According to r²SCAN+rVV10, ZnZrTe3 (C2/m, #12) has a volume of 30.6 Å³ per atom. At the r²SCAN level, Mn2Au3Si (Cmcm, #63) shows a net magnetic moment of 1.37 μB per atom. According to r²SCAN, SrRu2O4 (P-1, #2) has a density of 6.47 g/cm³, an energy above competing phases of 108 meV/atom and a cohesive energy of 5.29 eV/atom. According to r²SCAN, CrTiNb8O7 (P4/mmm, #123) has a shear modulus of 121 GPa and a Young's modulus of 306 GPa. According to r²SCAN+U+rVV10, SnV2O5 (P21/c, #14) has a density of 5.79 g/cm³ and an energy above competing phases of 11 meV/atom. At the r²SCAN+rVV10 level, simple cubic Sn shows a density of 7.02 g/cm³, a cohesive energy of 3.37 eV/atom and a states at Fermi level of 0.534 per eV per atom. As measured, Sn (I41/amd) has a cohesive energy of 3.12 eV per atom (heats of formation). As measured, Sn (β (white), I41/amd) has a density of 7.31 g/cm³ (293 K). At the r²SCAN+U level, Sr2YCrO5 (P4/nmm, #129) shows a formation energy of -3.10 eV per atom. According to r²SCAN, Y2ScH6 (Immm) has a shear modulus of 61 GPa and a Young's modulus of 149 GPa.